Simulation summary

When the titanium tin selenide Ti3SnSe8 in No. 164 is calculated with PET-OMat-S (machine-learned potential) (remark: doubtful: it includes the strain energy of another functional's geometry), the enthalpy of formation is -0.84 eV per atom.
When the (010) surface of GeSi2N4 in P21/m (4.4 Å film) is calculated with HSE06@PBE, the electron affinity χ is 4.86 eV.
We ran DFT-PBEsol on In_As^{×} in indium monoarsenide (32-site supercell, μ_In at the In-rich limit) and found that its formation energy is 1.78 eV.
In experiments on MnSe (Fm-3m), the band gap is 2.5 eV (NaCl type). We ran RPBE on MnSe in Fm-3m (remark: not the ground state) and found that its calculated band-gap energy is 0.00 eV.
When an atomically thin sheet of MoSTe in No. 160 (2L) is calculated with DFT-r2SCAN (remark: doubtful), the electron affinity χ is 3.31 eV.
When Sn_Ga in gallium aluminum nitride GaAl2N3 in No. 156 (substitution level 1/4) is calculated with RPBE (remark: doubtful), the net spin magnetic moment per cell is 0.487 Bohr magnetons and the largest single-site spin moment (m_max) is 0.064 Bohr magnetons.
We ran DFT-r2SCAN on LaPt5 in P6/mmm (remark: doubtful: it includes the strain energy of another functional's geometry) and found that its enthalpy of formation is -0.83 eV per atom.
When the indium aluminum phosphide InAl2P3 in No. 25 is calculated with PBE0, the calculated widest gap in the density of states around EF is 2.913 eV and the calculated gap between the highest occupied and lowest unoccupied levels is 2.913 eV.
When the (110) face of sodium thallide in No. 221 (16.3 Å thick film) is calculated with PBE+D3(BJ), the vacuum work function is 2.87 eV.
When Cd substituting for Al in a sheet of MgAl2H8 (1 in 8) is calculated with DFT-HSE06 (remark: doubtful), the electron affinity χ is 5.22 eV.
When the (11-20) face of Hg3SeTe2 in No. 156 (9.0 Å thick film) is calculated with DFT (LDA) (remark: doubtful: it includes the strain energy of another functional's geometry), the surface formation energy is 0.35 J/m2.
We ran DFT-PBEsol on the (001) face of FeSi-type ruthenium monosilicide (21.3 Å thick film) (remark: doubtful: it includes the strain energy of another functional's geometry) and found that its surface formation energy is 2.42 J/m2.
We ran LDA+SOC on an atomically thin sheet of SnGeS2Se2 in No. 6 (number of layers: 1) (remark: doubtful) and found that its ionisation energy is 6.26 eV.
When the titanium gallium arsenide Ti2GaAs3 in No. 187 is calculated with DFT-PBE, the lattice constant a is 3.614 Å and the lattice parameter c is 10.43 Å.
When the (100) surface of InScO3 in C2/m (23.0 Å film) is calculated with DFT-PBEsol, the ionisation energy is 6.20 eV.
We ran r²SCAN+rVV10 on the (10-10) face of nickel monoaluminide in No. 166 (3.9 Å thick film) and found that its surface formation energy is 1.97 J/m2.
When the (100) face of TaMo2 intermetallic in No. 69 (6.3 Å thick film) is calculated with DFT-r2SCAN, the vacuum work function is 3.83 eV.
When a sheet of NbWMo2S8 in Cm (2 layers) is calculated with PBE+D3(BJ), the vacuum work function is 5.87 eV.
When the (010) face of Ag3CuSn2 intermetallic in No. 71 (4.2 Å thick film) is calculated with DFT-PBE, the vacuum work function is 3.93 eV.
We ran DFT-r2SCAN on Al_Ge (site 1 of 2) in Ge2SbAuTe5 in No. 156 (substitution level 1/8) and found that its DOS within ~0.4 eV of EF is 0.476 states/eV per atom.
We ran DFT-PBE on the (110) face of NiPtGeSi in No. 25 (7.1 Å thick film) and found that its vacuum work function is 4.89 eV.
We ran HSE06@PBE on the (11-20) surface of SnGe2SeTe2 in P3m1 (4.2 Å film) and found that its calculated band-gap energy is 1.35 eV.
When Cd substituting for Zn in wurtzite ZnS in P63mc (1 in 18) is calculated with DFT-PBEsol, the substitutional energy is 0.50 eV.
We ran DFT (LDA) on an atomically thin sheet of W2SeTe3 in No. 12 (number of layers: 1) (remark: doubtful: it includes the strain energy of another functional's geometry) and found that its enthalpy of formation is -0.04 eV per atom.